First-principles data

Task: estimate the harmonic transition-state theory on RPBE//rev-vdW-DF2 result for the reaction EtCpH* → (EtCp)* + H* on Co/Si-terminated CoSi2(110) (EtCpH: 1-ethylcyclopentadiene).
Answer: log10 of the backward rate constant in s⁻¹ (300 °C, per site at unit coverages) 3.5 and log10 of the reaction probability per collision from the gas (300 °C) -14.6

Task: estimate the ωB97X-D3(BJ) result for gaseous Mo(NtBu)H⁺ (triplet, cation of: (tert-butylimido)hydridomolybdenum).
Answer: Mo-N distance 1.652 Å, Mo-H distance (center to ligand) 1.676 Å and H-Mo-N angle 92 degrees

Q: What does LAK on r²SCAN geometries give for an O atom (bonded to 2 In and 2 Zn; 3.52 Å from the defect) at an O vacancy holding one H (charge -1; as H on metal; the missing O was bonded to 1 In, 1 Ga and 2 Zn; nearest metals Zn at 1.9 Å, Ga at 1.9 Å, Zn at 2.4 Å, In at 3.2 Å and Ga at 3.4 Å) in amorphous In-Ga-Zn oxide (In:Ga:Zn = 3:1:2) (remark: such values missed their lab check; a learned potential made the glass; it may ionize in a larger cell; metals trap two of the electrons, and in HSE06 such forms are almost never as stable as charge +1)?
A: The quadrupole coupling C_Q of ¹⁷O is -1.50 MHz.

Task: estimate the HSE result for interstitial W inside the layer in free-standing monolayer WS2 (2H) under 4% biaxial tension (remark: not checked against measurements).
Answer: binding energy of the free neutral atom to the sheet (positive if bound) 3.26 eV

Task: estimate the RPBE//rev-vdW-DF2 result for the surface reaction CH2NH2_ads → CH2NH_ads + H_ads on single-crystal W(110) (remark: not checked against measurements).
Answer: reaction energy (each species adsorbed separately) -0.80 eV

Task: estimate the harmonic transition-state theory on rev-vdW-DF2 result for the elementary step MoCl4* + Al* → MoCl3* + AlCl* on Mo(321) (remark: this method missed its lab check on barriers; the barrier may be too low, as DFT didn't follow the whole path; a reactant or product has no intact minimum).
Answer: log10 of the forward rate constant in s⁻¹ (200 °C, per site at unit coverages) 5.2, log10 of the forward rate constant in s⁻¹ (300 °C, per site at unit coverages) 6.6 and log10 of the forward rate constant in s⁻¹ (400 °C, per site at unit coverages) 7.5

Q: What does HSE06-D3(BJ)//r²SCAN+rVV10 give for the reaction O-H* + PCl3 → O-PCl2* + HCl on amorphous SiO2 with 4.1 OH per 100 Å² of surface (surface cell area 1.45 nm²) (remark: r2SCAN+rVV10 missed its lab check on barriers; one patch of a glass that a learned potential made; the slab has a lower form)?
A: The activation barrier (from the adsorbed state) is 1.64 eV and the transition-state energy (relative to the separated reactants) is 0.89 eV.

Q: What does rev-vdW-DF2 give for AlH3(N(CH3)3) on the Al/Sc-terminated Al3Sc(111) surface (remark: some starts fell apart, so it may be short-lived)?
A: The shortest bond from adsorbate Al to surface Al is 2.73 Å, the shortest bond from adsorbate Al to surface Sc is 2.92 Å, the shortest bond from adsorbate H to surface Sc is 2.02 Å, the shortest bond from adsorbate H to surface Al is 1.79 Å, the Al-N bond length within the adsorbate is 2.10 Å and the C-N bond length within the adsorbate is 1.48 Å.